vaterite CaCO3 (Ama2 model), at 10 GPa
functional: HSE06@PBE
calculated bandgap energy: 6.38 eV

NbSSe [P3m1, no. 156]
functional: PET-OMat-S (machine-learned potential)
remark: doubtful: it includes the strain energy of another functional's geometry
heat of formation: -0.90 eV atom⁻¹

Ge5Si [P3m1, no. 156], +2.25% biaxial strain in the (11-20) plane
functional: PBE
lattice constant a: 4.101 angstrom
c-axis length: 10.11 angstrom
density ρ: 4.483 g/cm^3
⟨dNN⟩: 2.485 angstrom
shortest bond length from Si to its first coordination sphere: 2.471 angstrom
maximum distance from Si to its first-shell neighbors: 2.506 angstrom

Zr2N2ClBr [Pmm2, no. 25], -0.8% biaxial strain in the (001) plane
functional: MACE-MPA-0+D3(BJ) (machine-learned potential)
strain energy: 1.542 meV per atom
average in-plane stress (tensile positive): -1.508 GPa